At the r²SCAN level, the fcc Cu(111) / 6 atomic planes of Ta-terminated anti-CdI2-type Ta2N(0001) / fcc Cu(111) junction (listed from the bottom up, matched at 13:9:13 surface cells, strained by up to 0.8%, each crystal's close-packed rows turned from the last one's by 14° then 14°, the two leads aligned) (remark: an idealized interface) shows a lower-interface interlayer spacing, Cu–Ta2N of 2.22 Å, a shortest Cu-N distance across the bottom Ta2N/Cu interface of 3.49 Å and a shortest Cu-Ta distance across the bottom Ta2N/Cu interface of 2.48 Å.
According to r²SCAN, the Al-terminated θ-CuAl2(110) / 4 atomic planes of bcc Mo(110) / Al-terminated θ-CuAl2(110) junction (bottom layer first, near-coincidence cell with 5, 15 and 5 surface unit cells, strain no more than 3.6%, twist angles between neighbouring crystals' close-packed directions θ_1 = 2°, θ_2 = 2°) (remark: an idealized interface) has an interlayer spacing (between the lower CuAl2 and the Mo) of 2.09 Å, a minimum Al–Mo separation between the underlying CuAl2 and the Mo film of 2.58 Å and a minimum Cu–Mo separation between the underlying CuAl2 and the Mo film of 2.61 Å.
According to r²SCAN, the bcc Mo(110) / 7 atomic planes of N-terminated WC-type TaN(0001) / bcc Mo(110) junction (layers bottom-up, 15:14:15 surface cells, max. strain 0.9%, close-packed directions parallel) (remark: an idealized interface) has an interlayer separation, TaN to upper molybdenum of 1.42 Å, a minimum N–Mo separation across the TaN/upper Mo interface of 2.13 Å and a minimum Ta–Mo separation across the TaN/upper Mo interface of 2.82 Å.
According to r²SCAN, the hcp Ru(0001) / 7 atomic planes of N-terminated rock-salt TiN(111) / bcc Mo(110) junction (bottom layer first, near-coincidence cell with 15, 12 and 14 surface unit cells, strain no more than 3.8%, twist angles between neighbouring crystals' close-packed directions θ_1 = 19°, θ_2 = 0°) (remark: an idealized interface) has an interlayer separation, TiN to upper molybdenum of 1.22 Å, a minimum N–Mo separation across the TiN/upper Mo interface of 2.09 Å and a minimum Ti–Mo separation across the TiN/upper Mo interface of 2.87 Å.
According to r²SCAN, the bcc W(110)–bcc Mo(110)–bcc W(110) double-interface system with 2 Mo planes (layers bottom-up, max. strain 0.4%, close-packed directions parallel) (remark: an idealized interface) has a Mo–W interlayer distance (W on top) of 2.23 Å and a closest Mo–W contact distance between the Mo and the overlying W of 2.74 Å.
According to r²SCAN, 7 atomic planes of hcp Ru(0001) sandwiched between two fcc Rh(111) electrodes (listed from the bottom up, strained by up to 0.4%, close-packed rows parallel, the two leads twinned) (remark: an idealized interface) has a Ru–Rh interlayer distance (Rh on top) of 2.16 Å and a closest Ru–Rh contact distance between the Ru and the overlying Rh of 2.66 Å.
At the r²SCAN+rVV10 level, the C54 TiSi2(001) / one sheet of graphene / C54 TiSi2(001) junction (listed from the bottom up, matched at 1:4:1 surface cells, strained by up to 1.8%, each crystal's close-packed rows turned from the last one's by 29° then 29°, with a the shortest axis and c the longest, taking the sheet's zigzag rows) (remark: an idealized interface) shows an interlayer spacing (between the graphene and the upper TiSi2) of 3.04 Å, a shortest C-Si distance (between the graphene and the upper TiSi2) of 3.19 Å and a shortest C-Ti distance (between the graphene and the upper TiSi2) of 3.00 Å.
According to r²SCAN, the C54 TiSi2(001) / 4 atomic planes of Mo2N (fcc metal with ordered N in half of its octahedral holes)(001) / C54 TiSi2(001) junction (layer sequence from the bottom, lattice-matched with 7:8:7 surface cells, maximum strain of 2%, close-packed rows rotated 14° and 14°, each relative to the crystal below, lattice parameters a < b < c) (remark: an idealized interface) has an interlayer spacing at the bottom TiSi2/Mo2N interface of 2.28 Å, a closest Si-N approach between the lower TiSi2 and the Mo2N of 2.94 Å, a closest Si-Mo approach between the lower TiSi2 and the Mo2N of 2.42 Å, a closest Ti-N approach between the lower TiSi2 and the Mo2N of 2.15 Å and a closest Ti-Mo approach between the lower TiSi2 and the Mo2N of 2.63 Å.
At the r²SCAN level, the fcc Ag(111) / fcc Cu(111) junction (listed from the bottom up, matched at 3:4 surface cells, strained by up to 0.3%, each crystal's close-packed rows turned from the last one's by 30°) (remark: an idealized interface) shows an interlayer spacing at the Ag (bottom)/Cu (top) interface of 2.35 Å and a shortest distance from Ag atoms in the lower slab to Cu atoms in the upper slab of 2.51 Å.
According to r²SCAN, hcp Ru(0001) capped with Os2Al3-type Ru2Al3(110) (bottom-to-top order, 15:3 surface-cell match, maximum strain 1.8%, 25° twist between close-packed rows of successive crystals) (remark: an idealized interface) has an interface interlayer spacing, Ru below, Ru2Al3 above of 2.29 Å, a shortest Ru-Al distance between the lower Ru and the upper Ru2Al3 of 2.45 Å and a shortest Ru-Ru distance (between the lower Ru and the upper Ru2Al3) of 2.43 Å.
According to r²SCAN, the hcp Ru(0001) / 2 atomic planes of rock-salt TiN(001) / hcp Ru(0001) junction (listed from the bottom up, matched at 16:11:16 surface cells, strained by up to 2.1%, each crystal's close-packed rows turned from the last one's by 4° then 4°) (remark: an idealized interface) has an interlayer separation, TiN to upper ruthenium of 2.28 Å, a minimum N–Ru separation across the TiN/upper Ru interface of 2.21 Å and a minimum Ti–Ru separation across the TiN/upper Ru interface of 2.41 Å.
According to r²SCAN, the hcp Ru(0001) / Ti-terminated Mn5Si3-type Ti5Si3(10-10) junction (bottom-to-top order, 17:3 surface-cell match, maximum strain 2.5%, 13° twist between close-packed rows of successive crystals) (remark: an idealized interface) has an interface interlayer spacing, Ru below, Ti5Si3 above of 2.08 Å, a shortest Ru-Si distance between the lower Ru and the upper Ti5Si3 of 2.50 Å and a shortest Ru-Ti distance between the lower Ru and the upper Ti5Si3 of 2.30 Å.
At the r²SCAN level, the Mo-terminated A15 Mo3Al(001) / 4 atomic planes of hcp Ru(0001) / Mo-terminated A15 Mo3Al(001) junction (listed from the bottom up, matched at 4:15:4 surface cells, strained by up to 2.3%, each crystal's close-packed rows turned from the last one's by 14° then 14°) (remark: an idealized interface; a layer is distorted or partly rebuilt; a lower structure may exist) shows an interlayer spacing (between the Ru and the upper Mo3Al) of 1.40 Å, a shortest Ru–Al distance across the interface between Ru and the upper Mo3Al of 2.48 Å and a shortest Ru–Mo distance across the interface between Ru and the upper Mo3Al of 2.36 Å.
At the r²SCAN level, the contact between (111)-oriented fcc Au and (0001)-oriented hcp Ru (bottom-to-top order, 13:16 surface-cell match, maximum strain 1.4%, 14° twist between close-packed rows of successive crystals) (remark: an idealized interface) shows an interlayer spacing at the Au (bottom)/Ru (top) interface of 2.41 Å and a shortest distance from Au atoms in the lower slab to Ru atoms in the upper slab of 2.65 Å.
According to r²SCAN, the bcc W(110) / 3 atomic planes of Ta-terminated rock-salt TaN(111) / fcc Cu(111) junction (bottom layer first, near-coincidence cell with 10, 9 and 12 surface unit cells, strain no more than 4.1%, twist angles between neighbouring crystals' close-packed directions θ_1 = 0°, θ_2 = 29°) (remark: an idealized interface) has a lower-interface interlayer spacing, W–TaN of 2.36 Å, a shortest W-N distance across the bottom TaN/W interface of 3.77 Å and a shortest W-Ta distance across the bottom TaN/W interface of 2.75 Å.
At the r²SCAN level, the C54 TiSi2(001) / 4 atomic planes of bcc Mo(110) / C54 TiSi2(001) junction (listed from the bottom up, matched at 4:11:4 surface cells, strained by up to 2.6%, each crystal's close-packed rows turned from the last one's by 13° then 13°, with a the shortest axis and c the longest) (remark: an idealized interface) shows an interlayer spacing (between the lower TiSi2 and the Mo) of 2.23 Å, a minimum Si–Mo separation between the underlying TiSi2 and the Mo film of 2.44 Å and a minimum Ti–Mo separation between the underlying TiSi2 and the Mo film of 2.54 Å.
At the r²SCAN level, the hcp Ru(0001) / 4 atomic planes of CsCl-type NiAl(110) / hcp Ru(0001) junction (listed from the bottom up, matched at 13:7:13 surface cells, strained by up to 1.5%, close-packed rows parallel) (remark: an idealized interface) shows an interlayer separation, NiAl to upper ruthenium of 2.19 Å, a minimum Al–Ru separation across the NiAl/upper Ru interface of 2.53 Å and a minimum Ni–Ru separation across the NiAl/upper Ru interface of 2.56 Å.
At the r²SCAN level, the bcc Mo(110)/hcp Ru(0001) (7 ML)/bcc Mo(110) junction (bottom layer first, near-coincidence cell with 14, 15 and 14 surface unit cells, strain no more than 1.8%, twist angles between neighbouring crystals' close-packed directions θ_1 = 11°, θ_2 = 11°) (remark: an idealized interface) shows a Ru–Mo interlayer distance (Mo on top) of 2.27 Å and a closest Ru–Mo contact distance between the Ru and the overlying Mo of 2.44 Å.
At the r²SCAN level, the bcc W(110) / D513 Ni2Al3(11-20) junction (listed from the bottom up, matched at 9:2 surface cells, strained by up to 1.6%, each crystal's close-packed rows turned from the last one's by 12°) (remark: an idealized interface) shows an interface interlayer spacing, W below, Ni2Al3 above of 2.25 Å, a shortest W-Al distance between the lower W and the upper Ni2Al3 of 2.61 Å and a shortest W-Ni distance between the lower W and the upper Ni2Al3 of 2.52 Å.
According to r²SCAN, the (0001)/(111)-oriented Ru(hcp)/Ir(fcc) interface (layers bottom-up, max. strain 0.3%, close-packed directions parallel) (remark: an idealized interface) has an interlayer spacing at the Ru (bottom)/Ir (top) interface of 2.17 Å and a shortest distance from Ru atoms in the lower slab to Ir atoms in the upper slab of 2.68 Å.
According to r²SCAN, the fcc Cu(111) / Al4-terminated Pnma Al3Ni(011) junction (listed from the bottom up, matched at 20:2 surface cells, strained by up to 2.1%, each crystal's close-packed rows turned from the last one's by 7°) (remark: an idealized interface) has an interface interlayer spacing, Cu below, Al3Ni above of 2.06 Å, a shortest Cu-Al distance between the lower Cu and the upper Al3Ni of 2.32 Å and a shortest Cu-Ni distance between the lower Cu and the upper Al3Ni of 2.45 Å.
At the r²SCAN level, the bcc Mo(110) / 9 atomic planes of O-terminated monoclinic MoO2(010) / bcc Mo(110) junction (listed from the bottom up, matched at 12:3:12 surface cells, strained by up to 2.8%, each crystal's close-packed rows turned from the last one's by 12° then 12°) (remark: an idealized interface; a layer is distorted or partly rebuilt; a lower structure may exist) shows an interlayer separation, MoO2 to upper molybdenum of 1.37 Å, a minimum O–Mo separation across the MoO2/upper Mo interface of 2.05 Å and a shortest Mo-Mo distance (between the MoO2 and the upper Mo) of 2.62 Å.
At the r²SCAN level, the bcc Ta(110) / bcc W(110) junction (layers bottom-up, max. strain 2.1%, close-packed directions parallel) (remark: an idealized interface) shows an interlayer spacing at the Ta (bottom)/W (top) interface of 2.26 Å and a shortest distance from Ta atoms in the lower slab to W atoms in the upper slab of 2.78 Å.
According to r²SCAN, the MnP-type NiSi(010) / CsCl-type IrAl(110) junction (bottom-to-top order, 4:9 surface-cell match, maximum strain 1.9%, 9° twist between close-packed rows of successive crystals) (remark: an idealized interface) has an interlayer spacing (between the lower NiSi and the upper IrAl) of 2.12 Å, a minimum interatomic distance d_min(Si–Al) from the lower NiSi slab to the upper IrAl slab of 2.49 Å, a minimum interatomic distance d_min(Si–Ir) from the lower NiSi slab to the upper IrAl slab of 2.32 Å, a minimum interatomic distance d_min(Ni–Al) from the lower NiSi slab to the upper IrAl slab of 2.38 Å and a minimum interatomic distance d_min(Ni–Ir) from the lower NiSi slab to the upper IrAl slab of 2.53 Å.
At the r²SCAN level, the Cu(111) (A1)/OsAl(110) (CsCl prototype) heterojunction (bottom-to-top order, 12:5 surface-cell match, maximum strain 1.7%, 5° twist between close-packed rows of successive crystals) (remark: an idealized interface) shows an interface interlayer spacing, Cu below, OsAl above of 2.19 Å, a shortest Cu-Al distance between the lower Cu and the upper OsAl of 2.53 Å and a shortest Cu-Os distance between the lower Cu and the upper OsAl of 2.55 Å.
According to r²SCAN, the C54 TiSi2(001) / 4 atomic planes of bcc W(110) / C54 TiSi2(001) junction (layer sequence from the bottom, lattice-matched with 4:11:4 surface cells, maximum strain of 2.2%, close-packed rows rotated 13° and 13°, each relative to the crystal below, lattice parameters a < b < c) (remark: an idealized interface) has an interlayer spacing (between the lower TiSi2 and the W) of 2.25 Å, a minimum Si–W separation between the underlying TiSi2 and the W film of 2.46 Å and a minimum Ti–W separation between the underlying TiSi2 and the W film of 2.57 Å.
According to r²SCAN+rVV10, the CsCl-type RhAl(110) / one sheet of graphene / CsCl-type RhAl(110) junction (listed from the bottom up, matched at 5:12:5 surface cells, strained by up to 0.6%, each crystal's close-packed rows turned from the last one's by 5° then 5°, taking the sheet's zigzag rows) (remark: an idealized interface) has an interlayer spacing (between the graphene and the upper RhAl) of 3.53 Å, a shortest C-Al distance (between the graphene and the upper RhAl) of 3.47 Å and a shortest C-Rh distance (between the graphene and the upper RhAl) of 3.61 Å.
At the r²SCAN level, the C54 TiSi2(001) / 3 atomic planes of N-terminated rock-salt TiN(111) / bcc Mo(110) junction (layer sequence from the bottom, lattice-matched with 7:18:20 surface cells, maximum strain of 3.1%, close-packed rows rotated 15° and 0°, each relative to the crystal below, lattice parameters a < b < c) (remark: an idealized interface) shows an interlayer separation, TiN to upper molybdenum of 1.24 Å, a minimum N–Mo separation across the TiN/upper Mo interface of 2.04 Å and a minimum Ti–Mo separation across the TiN/upper Mo interface of 2.86 Å.
At the r²SCAN level, the fcc Ir(111) / 4 atomic planes of bcc Ta(110) / fcc Ir(111) junction (listed from the bottom up, matched at 6:5:6 surface cells, strained by up to 0.9%, each crystal's close-packed rows turned from the last one's by 19° then 19°, the two leads twinned) (remark: an idealized interface) shows a Ta–Ir interlayer distance (Ir on top) of 2.30 Å and a closest Ta–Ir contact distance between the Ta and the overlying Ir of 2.51 Å.
According to r²SCAN, the C11b WSi2(110) / 4 atomic planes of rock-salt TiN(001) / C11b WSi2(110) junction (bottom layer first, near-coincidence cell with 6, 12 and 6 surface unit cells, strain no more than 2.3%, twist angles between neighbouring crystals' close-packed directions θ_1 = 3°, θ_2 = 3°) (remark: an idealized interface) has an interlayer spacing at the bottom WSi2/TiN interface of 2.55 Å, a closest Si-N approach between the lower WSi2 and the TiN of 1.97 Å, a closest Si-Ti approach between the lower WSi2 and the TiN of 2.58 Å, a closest W-N approach between the lower WSi2 and the TiN of 2.31 Å and a closest W-Ti approach between the lower WSi2 and the TiN of 2.68 Å.
According to r²SCAN, the C54 TiSi2(001) / 7 atomic planes of Ti-terminated rock-salt TiN(111) / C54 TiSi2(001) junction (layer sequence from the bottom, lattice-matched with 3:7:3 surface cells, maximum strain of 3%, close-packed rows rotated 18° and 18°, each relative to the crystal below, lattice parameters a < b < c) (remark: an idealized interface) has an out-of-plane separation Δz between the adjoining surfaces of TiN and the upper TiSi2 of 2.27 Å, a shortest N-Si contact at the top TiSi2-on-TiN interface of 3.31 Å, a shortest N-Ti contact at the top TiSi2-on-TiN interface of 3.61 Å, a shortest Ti-Si contact at the top TiSi2-on-TiN interface of 2.47 Å and a shortest Ti-Ti distance (between the TiN and the upper TiSi2) of 2.67 Å.
At the r²SCAN level, the fcc Cu(111) / Ti-terminated Mn5Si3-type Ti5Si3(10-10) junction (bottom-to-top order, 20:3 surface-cell match, maximum strain 1.8%, 3° twist between close-packed rows of successive crystals) (remark: an idealized interface) shows an interface interlayer spacing, Cu below, Ti5Si3 above of 2.17 Å, a shortest Cu-Si distance between the lower Cu and the upper Ti5Si3 of 2.42 Å and a shortest Cu-Ti distance between the lower Cu and the upper Ti5Si3 of 2.41 Å.